First-principles data

1. am-InGaZnO4, O atom (bonded to 3 In and 1 Zn; 3.56 Å from the defect) at interstitial H (charge -1; as a hydroxyl; nearest metals Ga at 2.6 Å, Zn at 2.6 Å, Zn at 2.7 Å, In at 3.0 Å and Ga at 3.2 Å): r2SCAN meta-GGA (remark: not checked against measurements; a learned potential made the glass; it may ionize in a larger cell; metals trap two of the electrons, and in HSE06 such forms are almost never as stable as charge +1; includes a lasting rearrangement of the glass; without the cell's charged background, about 0.2 eV higher per unit of positive charge; with the core hole its sign may differ) O 1s binding energy shift without final-state effects, relative to the O average in the defect-free film -0.56 eV, O 1s binding energy shift in the initial-state approximation, relative to the same atom without the defect -0.26 eV